Calculated properties

Sr4Sn5Ge2 in P2/m by DFT-r2SCAN → volume 30.5 Å³ per atom